First-principles data

- monoclinic HfSSe (P2_1/m, #11): optB88-vdW calculated min. direct gap 0.968 eV
- trigonal CeSrO3 (P3m1, #156), (0001) biaxial strain, ε = -1.5%: DFT-PBE lowest zone-centre optic mode frequency (negative when imaginary) 107.8 cm⁻¹, average high-frequency dielectric constant 5.650, directionally averaged long-wavelength refractive index 2.377
- cubic Na6Te2O8FCl (Fm-3m, #225): DFT-PBEsol (remark: without LO-TO splitting) maximum zone-center phonon frequency (no LO-TO splitting) 808 cm⁻¹
- SC16 AlAs: DFT (LDA) G_VRH 45.03 GPa, Young's modulus (Voigt–Reuss–Hill average) 112.6 GPa, elastic modulus C11 131.8 GPa, elastic modulus C12 46.91 GPa, elastic modulus C44 46.84 GPa [experimental value: AlAs (F-43m): shear modulus = 42.4 GPa, Young's modulus = 116 GPa]
- C, sheet, +4.8% biaxial strain in its plane: DFT-PBE energy relative to the unstrained structure 136.4 meV/atom, average in-plane stress σ_2D (+ tensile, − compressive) 15.77 N/m
- cubic CoCuCs2F6 (Fm-3m, #225): PET-OMat-S (machine-learned potential) mean atomic volume 15.6 Å³/atom
- orthorhombic Ta2RbO5 (Cmmm, #65): DFT-PBEsol density of states N(E) averaged over approximately E_F ± 0.4 eV 0.174 states/eV per atom
- monoclinic Al2In2S5O (C2, #5), uniaxial strain ∥ [100]: -1%: HSE06@PBE calculated energy gap 1.71 eV
- orthorhombic GaAlAs2 (Ima2, #46): PBE+D3(BJ) (remark: doubtful: it includes the strain energy of another functional's geometry) energy per atom referenced to the P-4m2 atomic arrangement -0.352 meV/atom
- tetragonal Pt5SbPb (P4/mmm, #123): DFT-r2SCAN density of states N(E) averaged over approximately E_F ± 0.2 eV 0.618 states/eV per atom
- orthorhombic B4N3As (Pmm2, #25), (100) biaxial strain, ε = -0.5%: MACE-MPA-0 (machine-learned potential) energy relative to the unstrained structure 0.761 meV/atom, direction-averaged in-plane stress σ_ip (positive for tension) -3.173 GPa
- monoclinic NiPd2PtGe4 (Pm, #6): DFT-PBE shortest bond length from Pd to its first coordination sphere 2.439 angstrom, longest Pd bond length in the first coordination shell 2.996 angstrom